optB88-vdW gives the (010) surface of Ga3AlAs2P2 (space group Cm) (5.9 Å film) a conduction band minimum below the vacuum level of 5.05 eV.
revPBE predicts that the (100) surface of MgGeO3 (magnesium metagermanate) (space group No. 12) (12.4 Å film) has a conduction band minimum below the vacuum level of 4.51 eV.
LDA gives the (100) surface of α-cristobalite SiO2 (space group P41212) (7.6 Å film) a conduction band minimum below the vacuum level of 2.07 eV. As measured, SiO2 (phase not stated) has an electron affinity of 0.9 eV.
PBEsol gives the (11-20) surface of ordered MgS0.25Se0.75 (space group No. 187) (11.1 Å film) a conduction band minimum below the vacuum level of 3.19 eV.